| Compound | Symmetry | Case | Functional | Remark | Result |
|---|---|---|---|---|---|
| GaAl3N4 | P-43m | -3% biaxial strain in the (001) plane | MACE-MPA-0 (machine-learned potential) | - | mean atomic volume 11 Å³ per atom |
| SrGa2Se4 | Cccm | biaxially strained by +1.2% in the (010) plane | r2SCAN meta-GGA | - | a 6.369 Å; cell length b 10.90 Å; c-axis length 11.17 Å; density ρ 4.650 g/cm3; average nearest-neighbor distance ⟨d_NN⟩ 2.542 Å; d_min(Ga–first shell) 2.409 Å |
| Ag3Sb | Pmm2 | - | PET-OMat-S (machine-learned potential) | - | lowest optical phonon frequency at Γ (imaginary shown as negative) 47.37 cm⁻¹ |
| TbMnB4 | Pbam | - | DFT (PBE) | - | a 5.917 Å; cell length b 11.45 Å; c-axis length 3.418 Å |
| LuGdIn2 | Fm-3m | - | r2SCAN meta-GGA | - | ⟨v_F⟩ 5.765 10⁵ m/s; largest on-site spin moment 7.227 μB |
| iron åkermanite (Ca2FeSi2O7) | - | - | PBE+U | - | a 7.997 Å; c-axis length 5.060 Å |
| TiSSe | P3m1 | - | r²SCAN+rVV10 | - | mean atomic volume 21 Å³ per atom |
| ScYAlN3 | P3m1 | - | PBE0 | - | theoretical E_g^dir 3.284 eV |
| ScGaO3 | C2/m | - | DFT (PBE) | doubtful | m_h* (harmonic average over directions) 1.465 m0 |
| TaNiSi | F-43m | - | PET-OMat-S (machine-learned potential) | - | lowest optical phonon frequency at Γ (imaginary shown as negative) 229.4 cm⁻¹ |
| Co3CdN | Pm-3m | - | DFT (PBE) | - | net magnetization 0.6 Bohr magnetons per atom |
| TiVSi2 | Immm | +3% strain applied along the [001] axis | PW91 | - | DOS near E_F (about ±0.2 eV) 0.639 states/eV per atom; ⟨v_F⟩ 4.076 10⁵ m/s |